Calculated properties

compound; system; functional; remark; result
HfSSe (S-Hf-Se from the top) on HfSe2 halfway between AbC AbC and AbC BcA stacking; stacking written from the bottom layer up, anion sites capitalized, lattice mismatch fully accommodated by strain; rev-vdW-DF2; not checked against measurements; out-of-plane potential difference (top minus bottom, in vacuum) 39.2 mV
bilayer of GaSe-type In2SSe (S-In-In-Se from the bottom) in AbbA BaaB stacking; registry given bottom first, anions in caps; rev-vdW-DF2; not checked against measurements; "out-of-plane potential difference (top minus bottom, in vacuum) 385.6 mV; in-plane rigid-layer mode frequency 12.6 cm-1; rigid-layer LBM frequency 25.5 cm-1"